Computed values

Task: estimate the r2SCAN+rVV10 result for the (100) facet of pyrite-type MgSe<sub>2</sub> in Pa-3, cubic.
Answer: surface energy σ 0.52 J/m^2

Task: estimate the r2SCAN+rVV10 result for the (20-1) facet of Hg<sub>2</sub>ReO<sub>5</sub> in P-1, triclinic.
Answer: surface energy σ 0.40 J/m^2

Task: estimate the r²SCAN result for the (010) facet of AgCd<sub>2</sub>InS<sub>4</sub> in Pmn2<sub>1</sub>, orthorhombic.
Answer: surface energy σ 0.40 J/m^2

Task: estimate the r2SCAN+rVV10 result for the (10-1) facet of Cs<sub>2</sub>N<sub>2</sub>Cl in C2/m, monoclinic.
Answer: surface energy σ 0.19 J/m^2

Task: estimate the r2SCAN+rVV10 result for the (001) surface of YAgTe2 in P-421m.
Answer: surface energy σ 0.51 J/m^2

Task: estimate the r2SCAN+rVV10 result for the (111) facet of niobium tetraiodide in Cmc2<sub>1</sub>, orthorhombic.
Answer: surface energy σ 0.24 J/m^2

Task: estimate the r²SCAN result for the (011) facet of Al<sub>2</sub>HfO<sub>5</sub> in Cmcm, orthorhombic.
Answer: surface energy σ 1.07 J/m^2

Task: estimate the r²SCAN result for the (001) facet of phoenicochroite (basic lead chromate) (no spin).
Answer: surface energy σ 0.33 J/m^2

Task: estimate the r2SCAN+rVV10 result for the (331) facet of Mg<sub>3</sub>MnSe<sub>4</sub> in P-43m, cubic (remark: may be polar).
Answer: surface energy σ 0.78 J/m^2

Task: estimate the r²SCAN result for the (113) facet of Li<sub>2</sub>BaMg<sub>10</sub> in Fmmm, orthorhombic.
Answer: surface energy σ 0.70 J/m^2

Task: estimate the r²SCAN result for the (011) facet of Sr<sub>3</sub>Au<sub>11</sub> in Immm, orthorhombic.
Answer: surface energy σ 0.75 J/m^2

Q: What does r²SCAN give for the (110) facet of Y<sub>2</sub>Ge<sub>5</sub> in Pmmn, orthorhombic?
A: The surface energy σ is 0.88 J/m^2.